First-principles data

1. TiTaRe<sub>2</sub> (Pmmm, No. 47), under biaxial strain of +1% in the (010) plane: PET-OMAD-S (machine-learned potential) energy relative to the unstrained structure 3.039 meV per atom, half-trace of the in-plane stress tensor (compression negative) 3.173 GPa